Crystal; Symmetry; Theory; Result
tetragonal Li4ZrS4; I-42m; PET-OMAD-S+D3(BJ) (machine-learned potential); "modulus of rigidity (Hill average) 13.32 GPa; E_Hill 34.90 GPa; stiffness matrix element C11 70.60 GPa; stiffness matrix element C12 18.87 GPa; stiffness matrix element C13 24.50 GPa; stiffness matrix element C33 27.93 GPa"
rhombohedral cesium hexafluoroiodate(V) (CsIF6); R-3m; SevenNet-l3i5 (machine-learned potential); "modulus of rigidity (Hill average) 5.80 GPa; E_Hill 15.38 GPa; stiffness matrix element C11 29.01 GPa; stiffness matrix element C12 13.33 GPa; stiffness matrix element C13 5.51 GPa; stiffness matrix element C33 27.08 GPa"
tetragonal sodium tellurate(VI) (Na2TeO4); I-42m; DFT-LDA; "modulus of rigidity (Hill average) 4.78 GPa; E_Hill 13.47 GPa; stiffness matrix element C11 49.24 GPa; stiffness matrix element C12 29.30 GPa; stiffness matrix element C13 23.37 GPa"
monoclinic Ca2FeCo3Si2P2; C2; MACE-MPA-0 (machine-learned potential); "modulus of rigidity (Hill average) 70.99 GPa; E_Hill 170.6 GPa; largest normal-mode wavenumber at the simulation cell's Brillouin-zone center 360.0 cm^-1; ΔE_mix vs. I4mm CaCo2SiP and I4mm CaFe2SiP -9.785 meV per atom; Voigt-Reuss-Hill Poisson ratio ν_VRH 0.202; longitudinal wave velocity of the polycrystalline aggregate 6.254 km/s"
K2CaMgAs2; P-4m2; GGA-PBEsol; "modulus of rigidity (Hill average) 15.50 GPa; E_Hill 38.93 GPa; stiffness matrix element C11 55.60 GPa; stiffness matrix element C12 10.04 GPa; stiffness matrix element C13 16.33 GPa"
trigonal SrZn2F6; P-31m; PET-MAD-S 1.6 (machine-learned potential); "modulus of rigidity (Hill average) 26.93 GPa; E_Hill 72.07 GPa; stiffness matrix element C11 115.7 GPa; stiffness matrix element C12 64.58 GPa; stiffness matrix element C13 58.19 GPa; stiffness matrix element C33 85.51 GPa"
trigonal Zn3SeTe2; P3m1; PET-OMat-S (machine-learned potential); "modulus of rigidity (Hill average) 21.98 GPa; E_Hill 56.65 GPa; stiffness matrix element C11 78.98 GPa; stiffness matrix element C12 30.07 GPa; stiffness matrix element C13 24.11 GPa; stiffness matrix element C33 87.99 GPa"
tetragonal MnCo5Pd2; I4/mmm; MACE-MPA-0 (machine-learned potential); "modulus of rigidity (Hill average) 84.76 GPa; E_Hill 217.0 GPa; stiffness matrix element C11 289.6 GPa; stiffness matrix element C12 74.78 GPa; stiffness matrix element C13 129.0 GPa; stiffness matrix element C33 235.7 GPa"
orthorhombic NaMgLa2; Pmm2; PET-OMat-S (machine-learned potential); "modulus of rigidity (Hill average) 10.54 GPa; E_Hill 26.87 GPa; Voigt-Reuss-Hill Poisson ratio ν_VRH 0.274; longitudinal wave velocity of the polycrystalline aggregate 2.856 km/s; polycrystalline transverse sound velocity 1.593 km/s; θ_D^el 165.5 K"
hexagonal CaCu2Si; P63/mmc; PET-MAD-S 1.6 (machine-learned potential); "modulus of rigidity (Hill average) 42.32 GPa; E_Hill 106.1 GPa; stiffness matrix element C11 189.3 GPa; stiffness matrix element C12 48.32 GPa; stiffness matrix element C13 23.51 GPa; stiffness matrix element C33 106.8 GPa"
InGa4Al3Sb8; R3m; PET-OMat-S (machine-learned potential); "modulus of rigidity (Hill average) 26.65 GPa; E_Hill 66.53 GPa; stiffness matrix element C11 83.47 GPa; stiffness matrix element C12 26.49 GPa; stiffness matrix element C13 21.34 GPa; stiffness matrix element C33 91.04 GPa"
rhombohedral Bi2CrAlO6; R3; GGA-PBEsol; "modulus of rigidity (Hill average) 75.05 GPa; E_Hill 191.6 GPa; stiffness matrix element C11 281.0 GPa; stiffness matrix element C12 137.2 GPa; stiffness matrix element C13 77.24 GPa; stiffness matrix element C33 188.2 GPa"
tetragonal NaAcPb2S4; I4/mmm; MACE-MPA-0 (machine-learned potential); "modulus of rigidity (Hill average) 24.65 GPa; E_Hill 63.41 GPa; stiffness matrix element C11 116.3 GPa; stiffness matrix element C12 22.99 GPa; stiffness matrix element C13 20.95 GPa; stiffness matrix element C33 86.46 GPa"
rhombohedral InAlS3; R3m; rev-vdW-DF2; "modulus of rigidity (Hill average) 21.55 GPa; E_Hill 55.12 GPa; stiffness matrix element C11 110.2 GPa; stiffness matrix element C12 37.03 GPa; stiffness matrix element C13 19.45 GPa"
orthorhombic Cu5Ga; Cmmm; MACE-MPA-0 (machine-learned potential); "modulus of rigidity (Hill average) 42.93 GPa; E_Hill 115.5 GPa; Voigt-Reuss-Hill Poisson ratio ν_VRH 0.345; longitudinal wave velocity of the polycrystalline aggregate 4.586 km/s; polycrystalline transverse sound velocity 2.232 km/s; θ_D^el 322.2 K"
tetragonal Hf2N2O; I4/mmm; r²SCAN; "modulus of rigidity (Hill average) 46.05 GPa; E_Hill 126.9 GPa; stiffness matrix element C11 215.2 GPa; stiffness matrix element C12 151.4 GPa; stiffness matrix element C13 137.2 GPa"